{"compound": "Ca3ReN3 (calcium rhenium nitride)", "space_group": "Cmcm, orthorhombic", "system": "start: r²SCAN", "method": "G0W0@r2SCAN", "G0W0 quasiparticle lifetime of electrons 2 eV above the Fermi level [fs]": 1.7, "G0W0 electron inelastic scattering length at 2 eV [nm]": 0.5, "G0W0 electron inelastic scattering length at 5 eV [nm]": 0.3}
{"compound": "As3SbSn2", "space_group": "P-3m1, trigonal", "system": "start: r²SCAN", "method": "G0W0@r2SCAN", "G0W0 quasiparticle lifetime of electrons 2 eV above the Fermi level [fs]": 11.3, "G0W0 electron inelastic scattering length at 2 eV [nm]": 14.3, "G0W0 quasiparticle lifetime of holes 2 eV below the Fermi level [fs]": 10.2, "hot-hole inelastic mean free path λh at 2 eV from one-shot GW [nm]": 10.4, "G0W0 electron inelastic scattering length at 5 eV [nm]": 2.9}
{"compound": "Au-Zn compound AuZn2", "space_group": "I4/mmm, tetragonal", "method": "G0W0@r2SCAN", "G0W0 quasiparticle lifetime of electrons 2 eV above the Fermi level [fs]": 18.3, "G0W0 electron inelastic scattering length at 2 eV [nm]": 20.5, "G0W0 electron inelastic scattering length at 5 eV [nm]": 5.8, "G0W0 quasiparticle lifetime of holes 2 eV below the Fermi level [fs]": 12.0, "hot-hole inelastic mean free path λh at 2 eV from one-shot GW [nm]": 14.3}
{"compound": "GeHfSi", "space_group": "Fdd2, orthorhombic", "method": "G0W0@r2SCAN", "G0W0 quasiparticle lifetime of electrons 2 eV above the Fermi level [fs]": 15.0, "G0W0 electron inelastic scattering length at 2 eV [nm]": 9.8, "G0W0 electron inelastic scattering length at 5 eV [nm]": 1.6, "G0W0 quasiparticle lifetime of holes 2 eV below the Fermi level [fs]": 10.6, "hot-hole inelastic mean free path λh at 2 eV from one-shot GW [nm]": 5.2}
{"compound": "AuGe (gold germanide)", "space_group": "Cmcm, orthorhombic", "method": "G0W0@r2SCAN", "G0W0 quasiparticle lifetime of electrons 2 eV above the Fermi level [fs]": 9.6, "G0W0 electron inelastic scattering length at 2 eV [nm]": 9.4, "G0W0 electron inelastic scattering length at 5 eV [nm]": 2.5, "G0W0 quasiparticle lifetime of holes 2 eV below the Fermi level [fs]": 8.9, "hot-hole inelastic mean free path λh at 2 eV from one-shot GW [nm]": 5.9}
{"compound": "GaSn2Ge2 (gallium tin germanide)", "space_group": "I4_1/amd, tetragonal", "method": "G0W0@r2SCAN", "G0W0 quasiparticle lifetime of electrons 2 eV above the Fermi level [fs]": 27.6, "G0W0 electron inelastic scattering length at 2 eV [nm]": 17.8, "G0W0 electron inelastic scattering length at 5 eV [nm]": 1.8, "G0W0 quasiparticle lifetime of holes 2 eV below the Fermi level [fs]": 2.9, "hot-hole inelastic mean free path λh at 2 eV from one-shot GW [nm]": 1.6}
{"compound": "Sn2Sb (tin antimonide)", "space_group": "I4_1/amd, tetragonal", "method": "G0W0@r2SCAN", "G0W0 quasiparticle lifetime of electrons 2 eV above the Fermi level [fs]": 12.2, "G0W0 electron inelastic scattering length at 2 eV [nm]": 13.9, "G0W0 electron inelastic scattering length at 5 eV [nm]": 2.6, "G0W0 quasiparticle lifetime of holes 2 eV below the Fermi level [fs]": 9.5, "hot-hole inelastic mean free path λh at 2 eV from one-shot GW [nm]": 9.3}
{"compound": "SbTe4", "space_group": "R-3m", "method": "G0W0@r2SCAN", "G0W0 quasiparticle lifetime of electrons 2 eV above the Fermi level [fs]": 6.0, "G0W0 electron inelastic scattering length at 2 eV [nm]": 5.0, "G0W0 electron inelastic scattering length at 5 eV [nm]": 3.4, "G0W0 quasiparticle lifetime of holes 2 eV below the Fermi level [fs]": 7.0, "hot-hole inelastic mean free path λh at 2 eV from one-shot GW [nm]": 6.7}
{"compound": "tricopper antimonide", "space_group": "Fm-3m, cubic", "method": "G0W0@r2SCAN", "G0W0 quasiparticle lifetime of electrons 2 eV above the Fermi level [fs]": 12.4, "G0W0 electron inelastic scattering length at 2 eV [nm]": 13.5, "G0W0 electron inelastic scattering length at 5 eV [nm]": 3.5, "G0W0 quasiparticle lifetime of holes 2 eV below the Fermi level [fs]": 16.2, "hot-hole inelastic mean free path λh at 2 eV from one-shot GW [nm]": 10.0}
{"compound": "D022-TiGa3", "space_group": "I4/mmm", "method": "G0W0@r2SCAN", "G0W0 quasiparticle lifetime of electrons 2 eV above the Fermi level [fs]": 8.1, "G0W0 electron inelastic scattering length at 2 eV [nm]": 2.6, "G0W0 electron inelastic scattering length at 5 eV [nm]": 1.4, "G0W0 quasiparticle lifetime of holes 2 eV below the Fermi level [fs]": 7.3, "hot-hole inelastic mean free path λh at 2 eV from one-shot GW [nm]": 6.0}
{"compound": "θ-tantalum nitride", "space_group": "P-6m2, hexagonal", "method": "G0W0@r2SCAN", "G0W0 quasiparticle lifetime of electrons 2 eV above the Fermi level [fs]": 25.7, "G0W0 electron inelastic scattering length at 2 eV [nm]": 18.1, "G0W0 electron inelastic scattering length at 5 eV [nm]": 2.0, "G0W0 quasiparticle lifetime of holes 2 eV below the Fermi level [fs]": 17.9, "hot-hole inelastic mean free path λh at 2 eV from one-shot GW [nm]": 7.7}
{"compound": "Li-Ir compound Li2Ir", "space_group": "P6/mmm, hexagonal", "method": "G0W0@r2SCAN", "G0W0 quasiparticle lifetime of electrons 2 eV above the Fermi level [fs]": 7.8, "G0W0 electron inelastic scattering length at 2 eV [nm]": 5.2, "G0W0 electron inelastic scattering length at 5 eV [nm]": 1.9, "G0W0 quasiparticle lifetime of holes 2 eV below the Fermi level [fs]": 4.3, "hot-hole inelastic mean free path λh at 2 eV from one-shot GW [nm]": 1.9}
{"compound": "ScTaN2 (scandium tantalum nitride)", "space_group": "P6_3/mmc, hexagonal", "method": "G0W0@r2SCAN", "G0W0 quasiparticle lifetime of electrons 2 eV above the Fermi level [fs]": 16.8, "G0W0 electron inelastic scattering length at 2 eV [nm]": 6.7, "G0W0 electron inelastic scattering length at 5 eV [nm]": 1.1, "G0W0 quasiparticle lifetime of holes 2 eV below the Fermi level [fs]": 22.5, "hot-hole inelastic mean free path λh at 2 eV from one-shot GW [nm]": 10.1}
{"compound": "Sn5Sb2", "space_group": "R-3m", "system": "start: r²SCAN", "method": "G0W0@r2SCAN", "G0W0 quasiparticle lifetime of electrons 2 eV above the Fermi level [fs]": 9.4, "G0W0 electron inelastic scattering length at 2 eV [nm]": 13.3, "G0W0 quasiparticle lifetime of holes 2 eV below the Fermi level [fs]": 8.6, "hot-hole inelastic mean free path λh at 2 eV from one-shot GW [nm]": 8.4, "G0W0 electron inelastic scattering length at 5 eV [nm]": 2.4}
{"compound": "nickel monophosphide", "space_group": "P6_3/mmc, hexagonal", "method": "G0W0@r2SCAN", "G0W0 quasiparticle lifetime of electrons 2 eV above the Fermi level [fs]": 6.6, "G0W0 electron inelastic scattering length at 2 eV [nm]": 5.0, "G0W0 electron inelastic scattering length at 5 eV [nm]": 2.6, "G0W0 quasiparticle lifetime of holes 2 eV below the Fermi level [fs]": 8.2, "hot-hole inelastic mean free path λh at 2 eV from one-shot GW [nm]": 1.7}
{"compound": "Au5Si3 (gold silicide)", "space_group": "Pnc2, orthorhombic", "system": "start: r²SCAN", "method": "G0W0@r2SCAN", "G0W0 quasiparticle lifetime of electrons 2 eV above the Fermi level [fs]": 12.3, "G0W0 electron inelastic scattering length at 2 eV [nm]": 7.4, "G0W0 quasiparticle lifetime of holes 2 eV below the Fermi level [fs]": 9.3, "hot-hole inelastic mean free path λh at 2 eV from one-shot GW [nm]": 4.2, "G0W0 electron inelastic scattering length at 5 eV [nm]": 1.4}